Calculated properties

Formula & Space group & System & Method & Remark & Result \\
\hline
Nb3Cu & Cmmm & - & PBEsol & - & DOS near E$_F$ (about ±0.2 eV) 0.794 states/eV per atom; average Fermi velocity 4.332 10⁵ m/s; VRH shear modulus G 50.32 GPa; aggregate Young's modulus Y (VRH) 137.9 GPa; direction-averaged Drude plasma frequency 6.041 eV; direction-averaged ρλ 7.972 10⁻¹⁶ Ω m² \\
tetragonal KAg$_2$PSe$_4$ & I-42m, tetragonal & - & r2SCAN+D4 & - & electron effective mass 0.19 m₀ \\
trigonal BaGaPO & P3m1, trigonal & - & PBEsol & - & electron effective mass 0.30 m₀ \\
tetragonal Li$_2$InGaO$_4$ & I-4, tetragonal & - & MACE-MPA-0 (machine-learned potential) & - & elastic stiffness constant C$_{44}$ 64.61 GPa; ν (Hill average) 0.295; aggregate compressional wave velocity V$_P$ 5.539 km/s; aggregate shear-wave velocity V$_S$ 2.988 km/s; Debye characteristic temperature from elastic data 429.4 K \\
tetragonal Ta$_4$Cr$_3$RuN$_4$ & I4mm, tetragonal & - & PBEsol & doubtful & DOS near E$_F$ (about ±0.4 eV) 0.468 states/eV per atom \\
KRbTl2O2 & Cm & -2.4% biaxial strain in the (010) plane & PBEsol+D3 & - & cell volume per atom 22.9 Å³ per atom \\
hexagonal SrLi$_2$ & P6/mmm, hexagonal & - & PBEsol & - & cell volume per atom 32.6 Å³ per atom \\
monoclinic CsGeFBr$_2$ & P2$_1$/m, monoclinic & - & LDA & - & electron effective mass 0.62 m₀ \\
rhombohedral Sn$_2$SeS$_3$ & R-3m, rhombohedral & - & DD-r2SCANH & - & calculated lowest direct band-gap energy E$_{dir}$ 1.872 eV \\
orthorhombic Sr$_4$SeTe$_3$ & Cmmm, orthorhombic & - & PBEsol & - & calculated E$_g$ 1.57 eV \\
MgZrIrIn & F-43m & - & HSE06 & - & calculated lowest direct band-gap energy E$_{dir}$ 1.851 eV \\
Pt2CuAl & P4/mmm & - & PBEsol & - & cell volume per atom 13.6 Å³ per atom \\
trigonal La$_2$YO$_3$ & P-3m1, trigonal & - & r²SCAN & - & lattice parameter a 3.514 Å; lattice constant c 8.958 Å; volumetric mass density 7.187 g cm⁻³; ⟨d$_{NN}$⟩ 2.441 Å; shortest O–neighbor distance in the first coordination shell 2.346 Å; longest O–neighbour distance in the first coordination sphere 2.699 Å \\
tetragonal KTl$_2$TaSe$_4$ & I-42m, tetragonal & - & N12 & - & electron effective mass 1.17 m₀ \\
rhombohedral Mg$_3$Zr$_2$ & R-3m, rhombohedral & - & HSE06 & without LO-TO splitting & top zone-centre optical mode 245 cm⁻¹ \\
rhombohedral Pt$_3$Au$_2$ & R-3m, rhombohedral & - & PBEsol & - & minimum optical phonon frequency ω$_{min}$ at the Γ point (imaginary modes negative) 34.06 cm⁻¹ \\
trigonal YSbO$_2$S & P3m1, trigonal & - & r²SCAN & - & electron effective mass 0.55 m₀ \\
cubic ZrAu$_2$Al & Fm-3m, cubic & - & HSE06 & - & DOS near E$_F$ (about ±0.2 eV) 0.258 states/eV per atom; average Fermi velocity 9.378 10⁵ m/s \\
orthorhombic Zn$_2$HfO$_4$ & Pbam, orthorhombic & - & r²SCAN & without LO-TO splitting & top zone-centre optical mode 699 cm⁻¹ \\
Y3Ir2Pd & P4/mmm & - & r2SCAN+D3(BJ)-ATM & - & E$_{form}$ -0.92 eV/atom \\
rhombohedral Al$_6$Si$_5$ & R-3c, rhombohedral & - & MACE-MPA-0 (machine-learned potential) & - & minimum optical phonon frequency ω$_{min}$ at the Γ point (imaginary modes negative) 65.48 cm⁻¹ \\
monoclinic AgZnSO$_4$F & C2/c, monoclinic & constrained to the NaZnSO$_4$F lattice & HSE06 & - & minimum optical phonon frequency ω$_{min}$ at the Γ point (imaginary modes negative) 22.57 cm⁻¹ \\
monoclinic HgNO$_2$ & P2$_1$/c, monoclinic & under 6 GPa & rVV10 & - & minimum optical phonon frequency ω$_{min}$ at the Γ point (imaginary modes negative) 26.25 cm⁻¹ \\
Ti3Cu & Pm-3n & - & r²SCAN & - & ν (Hill average) 0.317; aggregate compressional wave velocity V$_P$ 6.028 km/s; aggregate shear-wave velocity V$_S$ 3.124 km/s; Debye characteristic temperature from elastic data 418.2 K \\
cubic NbMn$_4$Mg & F-43m, cubic & - & LDA & doubtful & E$_{form}$ -0.05 eV/atom \\
monoclinic In$_2$AlGaSbAs$_3$ & Cm, monoclinic & - & HSE06 & - & minimum optical phonon frequency ω$_{min}$ at the Γ point (imaginary modes negative) 64.59 cm⁻¹ \\
tetragonal Mg$_3$BN$_3$ & P4/mmm, tetragonal & - & HSE06 & - & calculated E$_g$ 1.28 eV \\
TiNbCo6 & P4/mmm & - & SevenNet-0 (machine-learned potential) & without LO-TO splitting & top zone-centre optical mode 234 cm⁻¹ \\
Rb2CaZnF6 & Fm-3m & - & PBEsol & without LO-TO splitting & top zone-centre optical mode 491 cm⁻¹ \\
D03 Fe$_3$Ga & - & under 2 GPa & r²SCAN & - & magnetic moment 1.91 μB per atom \\
orthorhombic HfNb$_2$C$_2$ & Immm, orthorhombic & - & WC & - & DOS near E$_F$ (about ±0.2 eV) 0.307 states/eV per atom \\
tetragonal AlBN$_2$ & P-4m2, tetragonal & under 5 GPa & HSE06 & - & calculated E$_g$ 4.46 eV \\